Relaxed structures from a DFT study of Ca on B's site at the coherent twin boundary on (111) in BAs (F-43m); a rotation twin

They can include metastable forms, forms that only their symmetry keeps from distorting, and reference structures, such as a clean host or a free molecule. Many lattices were held, and may come from another functional. Learned potentials proposed many of the starting structures, and made any amorphous part.

A periodic cell with the fault and a point defect at one site (144 As, 143 B and 1 Ca atoms, charge -1), relaxed in r2SCAN:
288
Lattice="10.1538 -5.8623 0 0 11.7246 0 0 0 33.2042" pbc="T T T"
As 8.458 -2.933 2.026
As 0 -0.001 2.034
As 3.387 0.002 2.025
As 6.769 -0.001 2.032
As 1.697 2.93 2.025
As 5.089 2.937 2.015
As 8.464 2.926 2.024
As 0 5.846 2.013
As 3.385 5.861 2.032
As 6.767 5.864 2.025
As 1.691 8.788 2.024
As 5.066 8.798 2.016
B 1.697 -0.98 2.716
B 5.075 -0.976 2.718
B 8.461 -0.982 2.718
B 0 1.957 2.718
B 3.406 1.965 2.691
B 6.773 1.954 2.718
B 1.694 4.88 2.717
B 5.08 4.886 2.718
B 8.458 4.882 2.717
B 0.001 7.788 2.687
B 3.382 7.816 2.718
B 6.75 7.826 2.694
As 3.406 1.965 4.75
As 0 7.786 4.743
As 5.075 -0.975 4.793
As 8.46 -0.983 4.793
As 0 1.953 4.788
As 6.774 1.953 4.792
As 1.695 4.879 4.792
As 5.08 4.888 4.793
As 8.461 4.884 4.786
As 3.381 7.815 4.792
As 6.75 7.826 4.754
As 1.693 10.746 4.785
B 8.425 -4.865 5.43
B 1.732 0.999 5.421
B 0 9.718 5.409
B 3.383 -1.954 5.482
B 6.763 -1.953 5.481
B 5.083 0.981 5.48
B 8.463 0.968 5.479
B 0 3.905 5.483
B 3.392 3.909 5.48
B 6.771 3.908 5.482
B 1.692 6.831 5.479
B 5.072 6.843 5.481
As 1.841 1.068 7.446
As 10.151 3.713 7.427
As 8.323 -4.803 7.46
As 3.377 -1.95 7.558
As 6.744 -1.928 7.562
As 8.448 0.939 7.562
As 5.113 0.984 7.562
As -0.001 3.9 7.559
As 3.41 3.936 7.562
As 6.775 3.912 7.558
As 1.706 6.802 7.562
As 5.041 6.847 7.562
B 5.067 -2.926 8.249
B 8.416 -2.9 8.229
B 3.433 0.026 8.226
B 5.086 2.936 8.249
B 8.455 2.874 8.224
B 1.738 2.964 8.227
B 0 5.852 8.249
B 6.721 5.887 8.228
B 1.696 8.737 8.224
B 6.768 -0.002 8.251
B 3.387 5.862 8.251
Ca 0.021 11.678 8.931
As 8.45 -2.926 10.344
As 3.391 0.01 10.344
As 1.702 2.935 10.344
As 8.464 2.924 10.343
As 6.76 5.872 10.344
As 1.688 8.787 10.343
As 5.072 -2.927 10.352
As 6.768 0.002 10.356
As 5.081 2.936 10.351
As -0.001 5.858 10.351
As 3.384 5.864 10.356
B 3.379 -1.949 11.049
B 6.773 3.913 11.05
B 8.381 -4.838 11.133
B 6.762 -1.951 11.061
B 10.153 -1.958 11.05
B 1.768 1.024 11.134
B 5.08 0.985 11.06
B 8.464 0.973 11.06
B 10.153 3.824 11.137
B 3.39 3.911 11.06
B 1.688 6.835 11.06
B 5.071 6.847 11.061
As 10.15 -5.855 11.446
As 3.384 -1.952 13.131
As 6.757 -1.948 13.14
As 5.085 0.987 13.14
As 8.463 0.968 13.14
As -0.001 3.911 13.132
As 3.395 3.915 13.14
As 6.769 3.91 13.132
As 1.689 6.831 13.14
As 5.067 6.85 13.141
As 8.385 -4.839 13.222
As 1.766 1.023 13.222
As -0.001 9.689 13.223
B 5.073 -0.966 13.825
B 8.455 -0.982 13.825
B 6.777 1.955 13.825
B 1.697 4.881 13.825
B 5.079 4.896 13.825
B 3.375 7.818 13.825
B 6.71 -3.872 13.892
B 10.153 -3.889 13.853
B 1.706 -0.982 13.853
B 3.441 1.99 13.892
B 8.446 4.88 13.853
B -0.001 7.754 13.891
As 6.744 -3.892 15.94
As 1.699 -0.979 15.917
As 5.074 -0.972 15.903
As 8.46 -0.978 15.903
As -0.001 1.965 15.917
As 3.408 1.971 15.939
As 6.772 1.957 15.903
As 1.693 4.885 15.903
As 5.079 4.89 15.903
As 8.454 4.884 15.916
As -0.001 7.791 15.939
As 3.38 7.82 15.903
B 5.061 -2.92 16.617
B 8.454 -2.926 16.606
B -0.001 0.002 16.594
B 3.39 0.006 16.606
B 6.768 0.002 16.592
B 1.698 2.936 16.605
B 5.092 2.942 16.617
B 8.461 2.927 16.605
B -0.001 5.847 16.616
B 3.384 5.865 16.592
B 6.763 5.869 16.606
B 1.691 8.789 16.605
As 5.067 -2.924 18.679
As 8.459 -2.928 18.672
As 0 0.002 18.665
As 3.386 0.003 18.672
As 6.769 0.002 18.665
As 1.694 2.935 18.672
As 5.086 2.938 18.679
As 8.461 2.931 18.672
As -0.001 5.853 18.678
As 3.384 5.864 18.665
As 6.766 5.865 18.672
As 1.692 8.793 18.672
B 8.46 -4.883 19.357
B 6.765 -1.951 19.36
B 3.38 -1.95 19.368
B 1.692 0.979 19.357
B 5.079 0.98 19.36
B 8.461 0.975 19.36
B -0.001 3.905 19.368
B 3.387 3.912 19.36
B 6.773 3.912 19.368
B 1.691 6.838 19.36
B 5.073 6.843 19.36
B -0.001 9.772 19.357
As 8.461 -4.884 21.426
As 3.382 -1.951 21.432
As 6.768 -1.952 21.427
As 1.692 0.978 21.426
As 5.078 0.979 21.427
As 8.461 0.977 21.427
As -0.001 3.907 21.432
As 3.385 3.911 21.427
As 6.771 3.911 21.432
As 1.692 6.839 21.427
As 5.075 6.841 21.427
As 0 9.772 21.426
B 6.768 -3.907 22.115
B 1.69 -0.975 22.118
B 5.076 -0.975 22.117
B 8.461 -0.977 22.117
B -0.001 1.954 22.118
B 3.384 1.955 22.115
B 6.769 1.955 22.117
B 1.692 4.886 22.117
B 5.077 4.887 22.117
B 8.462 4.887 22.118
B -0.001 7.817 22.115
B 3.383 7.818 22.117
As 6.769 -3.907 24.182
As 1.691 -0.976 24.183
As 5.076 -0.976 24.183
As 8.461 -0.977 24.183
As 0 1.954 24.183
As 3.384 1.955 24.182
As 6.769 1.955 24.183
As 1.692 4.886 24.183
As 5.077 4.886 24.183
As 8.462 4.886 24.183
As 0 7.817 24.182
As 3.384 7.817 24.183
B 5.076 -2.931 24.872
B 8.461 -2.931 24.872
B -0.001 0 24.873
B 3.384 0.001 24.872
B 6.769 0.001 24.873
B 1.692 2.931 24.872
B 5.076 2.932 24.872
B 8.461 2.932 24.872
B -0.001 5.863 24.872
B 3.384 5.863 24.873
B 6.769 5.863 24.872
B 1.691 8.794 24.872
As 5.077 -2.931 26.961
As 8.461 -2.932 26.961
As 0 0 26.961
As 3.384 0 26.962
As 6.769 0 26.961
As 1.692 2.931 26.961
As 5.076 2.931 26.961
As 8.461 2.931 26.961
As 0 5.862 26.962
As 3.384 5.862 26.961
As 6.769 5.862 26.961
As 1.692 8.793 26.961
B 6.769 -3.908 27.655
B 1.691 -0.977 27.654
B 5.077 -0.977 27.654
B 8.461 -0.977 27.654
B 0 1.953 27.654
B 3.384 1.954 27.655
B 6.769 1.954 27.654
B 1.692 4.885 27.654
B 5.077 4.885 27.654
B 8.462 4.886 27.654
B 0 7.816 27.655
B 3.384 7.816 27.654
As 6.769 -3.909 29.72
As 1.691 -0.977 29.718
As 5.076 -0.977 29.719
As 8.461 -0.978 29.719
As 0 1.952 29.718
As 3.385 1.954 29.72
As 6.77 1.954 29.718
As 1.692 4.884 29.719
As 5.077 4.885 29.719
As 8.462 4.885 29.718
As 0 7.816 29.72
As 3.384 7.816 29.719
B 8.462 -4.886 30.407
B 3.383 -1.954 30.403
B 6.769 -1.954 30.407
B 1.692 0.976 30.407
B 5.078 0.977 30.407
B 8.461 0.976 30.406
B 0 3.905 30.402
B 3.385 3.908 30.407
B 6.771 3.909 30.403
B 1.693 6.838 30.406
B 5.076 6.839 30.407
B 0 9.77 30.407
As 8.462 -4.886 32.476
As 3.382 -1.953 32.469
As 6.768 -1.955 32.475
As 1.692 0.976 32.476
As 5.079 0.977 32.475
As 8.462 0.974 32.474
As 0 3.902 32.468
As 3.387 3.908 32.475
As 6.773 3.909 32.468
As 1.692 6.836 32.474
As 5.076 6.839 32.475
As 0 9.77 32.476
B 5.07 -2.928 33.155
B 8.461 -2.932 33.161
B 0 -0.001 33.167
B 3.386 -0.001 33.161
B 6.769 -0.001 33.165
B 1.693 2.931 33.161
B 5.085 2.935 33.154
B 8.461 2.929 33.16
B 0 5.851 33.153
B 3.385 5.861 33.165
B 6.768 5.862 33.161
B 1.693 8.791 33.16

A periodic cell with the fault and a point defect at one site (144 As, 143 B and 1 Ca atoms, charge -1), relaxed in r2SCAN:
288
Lattice="10.1538 -5.8623 0 0 11.7246 0 0 0 33.2042" pbc="T T T"
As 10.151 -5.861 2.042
As 5.073 -2.928 2.039
As 8.459 -2.929 2.039
As 3.382 0.002 2.042
As 6.766 0.002 2.042
As 10.151 0.001 2.039
As 1.69 2.933 2.042
As 5.074 2.933 2.042
As 8.457 2.933 2.039
As 3.382 5.864 2.041
As 6.766 5.865 2.039
As 1.689 8.795 2.039
B 6.766 -3.904 2.722
B 10.151 -3.906 2.729
B 1.689 -0.975 2.729
B 5.074 -0.975 2.73
B 8.458 -0.975 2.728
B 3.382 1.956 2.731
B 6.766 1.956 2.73
B 10.149 1.955 2.722
B 1.689 4.887 2.729
B 5.074 4.888 2.729
B 8.458 4.887 2.727
B 3.381 7.819 2.727
As 6.764 -3.902 4.786
As 10.148 -3.905 4.798
As 5.072 -0.974 4.799
As 8.456 -0.974 4.796
As 3.379 1.957 4.799
As 6.764 1.957 4.799
As 10.145 1.956 4.786
As 1.687 4.889 4.797
As 5.073 4.889 4.797
As 8.455 4.888 4.794
As 3.379 7.821 4.794
As 1.686 10.749 4.798
B 8.45 -4.879 5.476
B 3.379 -1.951 5.485
B 6.765 -1.952 5.483
B 10.147 -1.95 5.484
B 1.687 0.979 5.486
B 5.072 0.98 5.487
B 8.457 0.98 5.483
B 3.38 3.913 5.486
B 6.765 3.912 5.485
B 10.147 3.905 5.476
B 1.681 6.847 5.475
B 5.077 6.848 5.475
As 10.141 3.904 7.54
As 8.444 6.844 7.54
As 1.679 6.853 7.538
As 5.075 6.854 7.539
As 6.765 -1.95 7.552
As 3.378 -1.949 7.554
As 10.146 -1.95 7.552
As 1.68 0.977 7.553
As 5.073 0.98 7.555
As 8.456 0.979 7.552
As 3.379 3.92 7.553
As 6.762 3.912 7.553
B 5.074 -2.922 8.244
B 8.456 -2.93 8.244
B 3.38 0.001 8.244
B 6.771 -0.001 8.241
B 10.15 0.005 8.244
B 1.682 2.937 8.237
B 5.074 2.936 8.243
B 8.453 2.93 8.244
B 3.377 5.898 8.204
B 6.757 5.867 8.242
B 10.121 5.852 8.208
B 1.682 8.802 8.242
As 5.076 -2.92 10.34
As 8.455 -2.929 10.34
As 3.38 0.003 10.336
As 6.764 0.004 10.331
As 10.149 0.005 10.34
As 1.687 2.935 10.325
As 5.072 2.935 10.334
As 8.452 2.928 10.34
As 10.115 5.849 10.281
As 3.377 5.906 10.276
As 6.757 5.869 10.339
As 1.681 8.802 10.339
B 1.638 0.947 10.942
B 3.384 3.974 10.934
B 3.378 -1.95 11.035
B 10.152 -1.953 11.029
B 6.769 -1.948 11.039
B 5.082 0.975 11.039
B 8.456 0.975 11.039
B 6.763 3.913 11.034
B 10.138 3.908 11.03
B 8.449 6.84 11.031
B 1.685 6.851 11.03
B 5.07 6.854 11.029
As 1.512 0.831 12.946
As 3.421 4.152 12.933
As 6.786 -1.962 13.116
As 3.386 -1.949 13.11
As 5.117 0.954 13.099
As 8.477 0.968 13.116
As 0.013 3.901 13.102
As 6.766 3.905 13.11
As 10.121 3.871 13.112
As 8.424 6.838 13.113
As 1.674 6.875 13.113
As 5.095 6.888 13.111
B 6.769 -3.891 13.801
B 10.118 -3.943 13.766
B 5.109 -0.987 13.787
B 8.473 -0.983 13.8
B 6.794 1.931 13.787
B 10.139 1.947 13.801
B 1.703 4.935 13.764
B 8.454 4.882 13.8
B 5.1 4.956 13.77
B 3.384 7.825 13.8
B 1.643 10.693 13.772
Ca 3.102 2.14 14.464
As 6.778 -3.912 15.885
As 5.091 -0.989 15.876
As 8.47 -0.983 15.88
As 0.008 1.937 15.876
As 6.785 1.947 15.876
As 1.711 4.885 15.875
As 5.082 4.89 15.868
As 8.467 4.876 15.882
As 0.007 7.809 15.885
As 3.394 7.816 15.882
As 1.69 10.738 15.868
B 5.087 -2.938 16.586
B 8.472 -2.934 16.58
B 3.394 -0.102 16.65
B 6.776 -0.005 16.583
B 8.471 2.924 16.586
B 5.166 2.97 16.65
B 0.007 5.852 16.58
B 3.397 5.861 16.583
B 6.78 5.856 16.58
B 1.701 8.785 16.581
B 0.007 11.713 16.584
B 1.642 2.958 16.677
As 3.424 1.927 16.953
As 8.467 -2.933 18.666
As 3.395 -0.098 18.744
As 6.783 -0.009 18.663
As 8.48 2.93 18.669
As 5.164 2.968 18.744
As 0.003 5.855 18.666
As 3.396 5.859 18.664
As 6.788 5.858 18.666
As 1.704 8.776 18.667
As 5.086 8.775 18.669
As 0.007 11.714 18.664
As 1.64 2.959 18.751
B 8.473 -4.886 19.353
B 6.773 -1.964 19.353
B 10.115 -1.933 19.415
B 1.691 0.956 19.38
B 5.102 0.96 19.377
B 8.471 0.976 19.353
B 3.4 3.917 19.379
B 6.837 3.934 19.42
B 1.697 6.826 19.353
B 5.093 6.827 19.356
B 3.394 9.695 19.421
B 0.017 9.76 19.356
As 8.472 -4.89 21.431
As 6.776 -1.961 21.43
As 1.695 0.965 21.443
As 5.093 0.966 21.441
As 8.47 0.972 21.431
As 3.395 3.909 21.443
As 1.7 6.83 21.431
As 5.087 6.83 21.432
As 0.012 9.764 21.432
As 10.141 -1.948 21.464
As 6.802 3.916 21.467
As 3.393 9.736 21.467
B 5.085 -0.991 22.131
B 8.456 -0.976 22.142
B 3.394 1.947 22.121
B 0.003 1.951 22.131
B 6.783 1.951 22.131
B 1.695 4.881 22.131
B 5.092 4.881 22.133
B 8.485 4.887 22.144
B 0.009 7.81 22.122
B 3.393 7.792 22.144
B 6.778 7.81 22.122
B 1.702 10.733 22.133
As 6.776 -3.913 24.192
As 5.084 -0.985 24.197
As 8.46 -0.977 24.203
As 0.004 1.949 24.197
As 3.391 1.949 24.19
As 6.778 1.95 24.197
As 1.697 4.882 24.197
As 5.085 4.882 24.198
As 8.477 4.886 24.204
As 0.007 7.811 24.192
As 3.391 7.8 24.204
As 1.698 10.74 24.198
B 8.465 -2.934 24.887
B 0.01 -0.003 24.894
B 3.391 -0.006 24.883
B 6.772 -0.003 24.893
B 1.697 2.927 24.883
B 5.084 2.926 24.883
B 8.47 2.928 24.887
B 0.003 5.859 24.887
B 3.391 5.852 24.894
B 6.778 5.859 24.887
B 1.699 8.785 24.887
B 5.083 8.785 24.887
As 8.464 -2.934 26.976
As 0.006 -0.002 26.98
As 3.389 -0.003 26.974
As 6.771 -0.002 26.979
As 1.696 2.928 26.973
As 5.081 2.928 26.974
As 8.466 2.928 26.976
As 0.003 5.86 26.976
As 3.388 5.857 26.98
As 6.774 5.86 26.976
As 1.696 8.789 26.976
As 5.081 8.789 26.976
B 6.773 -3.911 27.671
B 1.697 -0.98 27.671
B 5.08 -0.98 27.67
B 8.464 -0.979 27.671
B 0.004 1.953 27.67
B 3.388 1.951 27.668
B 6.773 1.952 27.67
B 1.695 4.882 27.67
B 5.081 4.882 27.671
B 8.466 4.883 27.671
B 0.004 7.814 27.671
B 3.388 7.813 27.671
As 6.771 -3.909 29.735
As 1.695 -0.978 29.734
As 5.077 -0.978 29.734
As 8.463 -0.978 29.734
As 0.002 1.954 29.734
As 3.386 1.953 29.732
As 6.77 1.954 29.734
As 1.693 4.884 29.734
As 5.079 4.884 29.734
As 8.463 4.884 29.734
As 0.001 7.815 29.734
As 3.386 7.815 29.734
B 8.463 -4.886 30.422
B 3.386 -1.955 30.422
B 6.77 -1.954 30.422
B 1.694 0.976 30.422
B 5.078 0.976 30.421
B 8.462 0.976 30.422
B 0.001 3.907 30.422
B 3.386 3.907 30.422
B 6.771 3.908 30.422
B 1.693 6.838 30.422
B 5.078 6.838 30.422
B 0.001 9.77 30.422
As 8.461 -4.885 32.489
As 3.384 -1.953 32.489
As 6.769 -1.954 32.489
As 1.692 0.977 32.489
As 5.076 0.977 32.489
As 8.461 0.977 32.489
As 0 3.908 32.489
As 3.384 3.908 32.489
As 6.768 3.909 32.489
As 1.692 6.839 32.489
As 5.076 6.84 32.489
As -0.001 9.771 32.489
B 5.076 -2.93 33.176
B 8.462 -2.93 33.176
B -0.001 0.001 33.178
B 3.384 0.001 33.178
B 6.768 0.001 33.177
B 1.692 2.932 33.178
B 5.076 2.932 33.178
B 8.46 2.932 33.176
B -0.001 5.862 33.176
B 3.384 5.863 33.177
B 6.768 5.863 33.176
B 1.692 8.794 33.176

A periodic cell with the fault and a point defect at one site (144 As, 143 B and 1 Ca atoms, charge -1), relaxed in r2SCAN:
288
Lattice="10.1538 -5.8623 0 0 11.7246 0 0 0 33.2042" pbc="T T T"
As 3.441 -0.27 1.842
As 1.49 3.111 1.846
As 8.423 -2.933 2.039
As 0.017 0.008 2.026
As 6.769 0.003 2.037
As 10.119 0.044 2.036
As 8.467 2.941 2.043
As 3.388 5.859 2.037
As 6.782 5.86 2.043
As 5.099 8.739 2.036
As 1.673 8.759 2.039
As 5.073 2.927 2.056
B 10.121 -3.869 2.688
B 5.113 -1.057 2.697
B 8.456 -0.975 2.726
B 6.781 1.976 2.717
B 10.133 1.966 2.726
B 5.103 4.883 2.717
B 8.474 4.891 2.725
B 1.642 4.955 2.697
B 3.385 7.809 2.726
B 6.77 7.789 2.726
B 1.712 10.698 2.688
Ca 2.966 1.707 3.36
As 6.782 -3.906 4.811
As 1.717 -0.978 4.804
As 5.088 -0.984 4.793
As 8.47 -0.968 4.808
As 0.013 1.974 4.804
As 6.788 1.96 4.804
As 1.693 4.897 4.793
As 5.092 4.897 4.804
As 8.472 4.89 4.805
As 0.009 7.824 4.81
As 3.398 7.817 4.808
B 8.476 -4.884 5.504
B 3.403 -1.954 5.51
B 6.784 -1.95 5.506
B 8.475 0.985 5.512
B 0.011 3.922 5.51
B 6.778 3.912 5.509
B 1.704 6.849 5.506
B 5.091 6.845 5.512
B 0.009 9.781 5.504
B 5.172 0.935 5.572
B 1.651 0.952 5.611
B 3.396 4.011 5.572
As 3.439 1.985 5.825
As 8.473 -4.884 7.589
As 3.401 -1.95 7.59
As 6.793 -1.951 7.59
As 8.484 0.977 7.593
As 0.013 3.919 7.59
As 6.786 3.917 7.588
As 1.708 6.856 7.59
As 5.089 6.857 7.593
As 0.007 9.778 7.589
As 5.168 0.94 7.66
As 1.65 0.952 7.672
As 3.399 4.006 7.661
B 5.1 -2.919 8.281
B 8.477 -2.933 8.277
B 3.406 -0.008 8.302
B 6.841 -0.027 8.345
B 5.104 2.946 8.298
B 8.476 2.931 8.278
B 1.698 2.953 8.302
B 10.122 5.842 8.338
B 0.023 5.875 8.281
B 3.398 5.938 8.345
B 6.778 5.874 8.278
B 1.699 8.806 8.277
As 5.093 -2.921 10.379
As 8.475 -2.929 10.377
As 3.399 0 10.388
As 6.805 -0.007 10.41
As 1.7 2.944 10.389
As 5.094 2.941 10.386
As 8.473 2.934 10.377
As 0.017 5.871 10.379
As 3.397 5.897 10.41
As 6.778 5.871 10.377
As 10.145 5.857 10.407
As 1.701 8.804 10.376
B 8.464 -4.878 11.087
B 3.397 -1.951 11.078
B 6.787 -1.957 11.089
B 1.699 0.981 11.076
B 5.096 0.98 11.078
B 8.484 0.984 11.089
B 0.009 3.917 11.078
B 3.397 3.924 11.078
B 6.784 3.917 11.077
B 1.699 6.855 11.09
B 5.095 6.855 11.089
B 0.007 9.769 11.087
As 8.466 -4.878 13.149
As 3.394 -1.951 13.143
As 1.701 0.982 13.142
As 5.088 0.982 13.143
As 0.007 3.915 13.143
As 3.394 3.916 13.143
As 6.781 3.915 13.143
As 0.008 9.771 13.149
As 6.78 -1.954 13.151
As 8.476 0.985 13.15
As 1.697 6.849 13.151
As 5.091 6.849 13.15
B 6.779 -3.903 13.846
B 1.701 -0.973 13.832
B 5.086 -0.974 13.832
B 8.47 -0.972 13.836
B 0.008 1.96 13.832
B 3.393 1.959 13.83
B 6.779 1.96 13.832
B 1.7 4.892 13.832
B 5.087 4.891 13.832
B 8.471 4.89 13.834
B 0.009 7.822 13.846
B 3.394 7.821 13.835
As 6.776 -3.904 15.908
As 1.698 -0.973 15.9
As 5.083 -0.973 15.9
As 8.468 -0.973 15.902
As 0.006 1.959 15.9
As 3.391 1.958 15.899
As 6.775 1.959 15.9
As 1.698 4.889 15.9
As 5.084 4.889 15.9
As 8.468 4.889 15.902
As 0.006 7.821 15.908
As 3.391 7.821 15.902
B 5.082 -2.927 16.592
B 8.468 -2.927 16.592
B 0.006 0.004 16.589
B 3.39 0.004 16.588
B 6.774 0.004 16.59
B 1.698 2.935 16.588
B 5.082 2.935 16.589
B 8.466 2.935 16.592
B 0.006 5.865 16.592
B 3.39 5.866 16.59
B 6.775 5.865 16.592
B 1.698 8.798 16.592
As 5.079 -2.929 18.659
As 8.464 -2.929 18.658
As 0.003 0.002 18.657
As 3.387 0.002 18.656
As 6.771 0.002 18.657
As 1.695 2.933 18.656
As 5.079 2.933 18.656
As 8.464 2.934 18.658
As 0.002 5.864 18.659
As 3.387 5.864 18.657
As 6.772 5.864 18.658
As 1.695 8.796 18.658
B 8.463 -4.884 19.346
B 3.386 -1.952 19.346
B 6.771 -1.952 19.346
B 1.694 0.979 19.345
B 5.078 0.979 19.345
B 8.463 0.979 19.346
B 0.002 3.909 19.346
B 3.386 3.909 19.346
B 6.771 3.91 19.346
B 1.694 6.841 19.346
B 5.079 6.841 19.346
B 0.002 9.772 19.346
As 8.461 -4.885 21.413
As 3.384 -1.953 21.413
As 6.768 -1.953 21.414
As 1.692 0.978 21.413
As 5.076 0.978 21.413
As 8.461 0.978 21.413
As -0.001 3.909 21.413
As 3.384 3.909 21.413
As 6.769 3.909 21.412
As 1.692 6.84 21.413
As 5.076 6.84 21.413
As 0 9.771 21.413
B 6.768 -3.908 22.1
B 10.153 -3.908 22.101
B 1.691 -0.977 22.101
B 5.075 -0.977 22.1
B 8.46 -0.977 22.101
B 3.383 1.954 22.102
B 6.768 1.955 22.1
B 10.152 1.954 22.1
B 1.691 4.885 22.1
B 5.076 4.885 22.101
B 8.46 4.885 22.101
B 3.383 7.817 22.101
As 10.15 -3.909 24.167
As 5.072 -0.979 24.166
As 8.457 -0.978 24.167
As 3.381 1.953 24.169
As 6.765 1.954 24.166
As 10.15 1.953 24.167
As 1.688 4.883 24.166
As 5.074 4.883 24.166
As 8.458 4.884 24.167
As 3.381 7.814 24.167
As 6.765 7.815 24.167
As 1.689 10.746 24.168
B 8.456 -2.933 24.855
B 3.38 -0.002 24.858
B 6.762 0.001 24.851
B 10.149 -0.001 24.856
B 1.688 2.929 24.857
B 5.073 2.929 24.857
B 8.458 2.93 24.857
B 3.381 5.857 24.851
B 6.765 5.861 24.857
B 10.149 5.86 24.855
B 1.688 8.791 24.856
B 5.073 8.791 24.856
As 8.451 -2.933 26.945
As 3.376 -0.004 26.948
As 6.756 0 26.937
As 10.144 -0.003 26.945
As 1.684 2.926 26.948
As 5.07 2.927 26.948
As 8.455 2.928 26.947
As 3.378 5.851 26.937
As 6.764 5.858 26.947
As 10.146 5.858 26.943
As 1.685 8.786 26.945
As 5.069 8.787 26.945
B 10.143 -3.913 27.636
B 5.07 -0.982 27.637
B 8.443 -0.974 27.626
B 10.146 1.95 27.641
B 3.378 1.95 27.643
B 6.763 1.952 27.639
B 1.684 4.881 27.637
B 5.071 4.881 27.639
B 8.456 4.882 27.641
B 3.377 7.799 27.626
B 6.762 7.812 27.641
B 1.683 10.741 27.636
As 10.139 -3.912 29.699
As 5.064 -0.987 29.702
As 8.434 -0.973 29.684
As 3.376 1.949 29.711
As 10.144 1.948 29.71
As 6.76 1.952 29.705
As 1.677 4.878 29.702
As 5.071 4.877 29.705
As 8.454 4.88 29.709
As 3.376 7.79 29.684
As 6.76 7.81 29.71
As 1.682 10.736 29.699
B 6.756 -1.959 30.394
B 10.113 -1.944 30.352
B 1.678 0.969 30.387
B 5.072 0.971 30.395
B 8.449 0.975 30.395
B 3.377 3.907 30.396
B 6.764 3.905 30.398
B 10.145 3.902 30.398
B 1.682 6.829 30.394
B 5.069 6.828 30.394
B 8.453 6.834 30.398
B 3.374 9.73 30.352
As 10.109 -1.941 32.403
As 3.375 9.723 32.402
As 6.756 -1.96 32.47
As 1.685 0.972 32.453
As 5.071 0.972 32.466
As 8.448 0.978 32.47
As 3.378 3.904 32.466
As 6.754 3.898 32.472
As 10.146 3.902 32.473
As 1.682 6.829 32.47
As 5.072 6.826 32.47
As 8.453 6.833 32.472
B 3.384 -0.07 33.049
B 1.632 2.964 33.051
B 8.447 -2.934 33.156
B 6.761 -0.005 33.163
B 10.136 0 33.154
B 5.071 2.926 33.185
B 8.452 2.932 33.166
B 3.377 5.857 33.163
B 6.766 5.852 33.166
B 10.152 5.86 33.155
B 1.684 8.781 33.156
B 5.069 8.776 33.154
